Simulation summary

NbW3CrN5 [P3m1, no. 156], -1.5% (0001) biaxial strain by PBEsol => total magnetic moment per atom 0.05 μ_B/atom
MnFe2Ni3 [P4/mmm, no. 123], +0.5% (001) biaxial strain by rSCAN => total magnetic moment per atom 1.81 μ_B/atom
KCrAs [P4/nmm, no. 129] by PBEsol => total magnetic moment per atom 0.00 μ_B/atom
SbFeO3 [R3m], +1.5% uniaxial strain along [1-100] by LDA => total magnetic moment per atom 0.49 μ_B/atom
CuGaCr2Se6 [R3, no. 146], -0.5% uniaxial strain parallel to [0001] by LDA => total magnetic moment per atom 0.43 μ_B/atom
T′-Nd2CuO4, -1% (001) biaxial strain by PBE => total magnetic moment per atom 0.81 μ_B/atom
Sr3RhFeO6 [R-3c, no. 167] by PBE+U => total magnetic moment per atom 0.46 μ_B/atom
ReSeS [P-6m2, no. 187], constrained to the WSeS lattice by PBE+D3(BJ) => total magnetic moment per atom 0.05 μ_B/atom
Bi2MnGeTe5 [P3m1] by r2SCAN => total magnetic moment per atom 0.56 μ_B/atom
FeCoPt [Imm2, no. 44], +2% uniaxial strain parallel to [010] by LAK => total magnetic moment per atom 1.78 μ_B/atom
FePtPdNi [P2/m, no. 10], +4.5% uniaxial strain parallel to [100] by PBE => total magnetic moment per atom 1.14 μ_B/atom
Co2Cu [P4/mmm, no. 123] by LDA (VWN) => total magnetic moment per atom 1.18 μ_B/atom